Computed values

formula; symmetry; system; method; result; lab value
CuLaMgP2; P3m1, trigonal; -; PBEsol+D3(BJ); compression modulus 91 GPa; -
SrPbBa2O4; Cmmm, orthorhombic; -; DFT-LDA; CBM effective mass 0.57 mₑ; -
2H-chromium disulfide; -; under +3.6% shear between [11-20] and [0001]; rVV10; "energy relative to the unstrained structure 0.466 meV/atom; stress in shear 0.228 GPa"; -
InGa3As4; I-42m; -; HSE06 hybrid DFT; calculated electronic band gap 0.94 eV; In0.25Ga0.75As (alloy, F-43m): band gap 1.18 eV (film, strained on GaAs, optical measurement)
CuNiLuLa; Amm2, orthorhombic; -; DFT (PBEsol); calculated electronic band gap 0.00 eV; -
Tl2AgAsTe2; I-4m2, tetragonal; -; mBEEF; mean atomic volume 33.4 Å³ per atom; -
Fr2LuAgBr6; Fm-3m; -; r2SCAN+D3(BJ)-ATM; formation energy from the elements -1.95 eV per atom; -
HgCd2Be2Te5; R3m, rhombohedral; -; DFT (PBEsol); mean atomic volume 29.2 Å³ per atom; -